According to r2SCAN, In-site Si (SiIn) in GeInLa3 [Fmmm] (1 in every 6 substituted) has a lattice constant a of 7.400 Å, a lattice constant b of 9.616 Å, a lattice constant c of 16.61 Å, a mean distance from the doped site to its nearest neighbour of 2.772 Å and a change in volume per atom of -1.455 %. At the PBEsol level, CoPt2 [P-62m] shows a lattice constant a of 7.286 Å, a lattice constant c of 2.692 Å, a density of 18.08 g/cm³, a mean distance to the nearest neighbour of 2.595 Å and a shortest distance between two atoms of 2.547 Å. At the r2SCAN level, Si-site Sb (SbSi) (site 2 of 2) in ordered Ti5Ge1.5Si1.5 [Amm2] (1 in every 6 substituted) shows a lattice constant a of 5.182 Å, a lattice constant b of 13.10 Å, a lattice constant c of 7.529 Å, a mean distance from the doped site to its 11 nearest neighbours of 2.830 Å and a change in volume per atom of 1.856 %. According to PBEsol, Cs2SnF6 [Fm-3m] has a lattice constant a of 9.146 Å. According to r2SCAN, O-site S (S_{O}) (site 3 of 4) in O4TiV [P-1] (1 in every 24 substituted) has a lattice constant a of 3.788 Å, a lattice constant b of 6.290 Å, a lattice constant c of 6.610 Å, a mean distance from the doped site to its 4 nearest neighbours of 2.376 Å and a change in volume per atom of 2.676 %. According to HSE06, Cd2Se4Sn [I-4] has a lattice constant a of 5.871 Å and a lattice constant c of 11.91 Å. At the PBEsol level, Fe2Mo [P63/mmc] (remark: doubtful) shows a lattice constant a of 4.615 Å, a lattice constant c of 7.633 Å, a density of 9.796 g/cm³, a mean distance to the nearest neighbour of 2.413 Å and a shortest distance between two atoms of 2.251 Å. When it is measured, a = 4.745, c = 7.734 Å (MgZn2 type, X-ray diffraction). According to r2SCAN, Ni2PtRuSi8 [P-1] has a lattice constant a of 3.905 Å, a lattice constant b of 6.785 Å and a lattice constant c of 6.818 Å.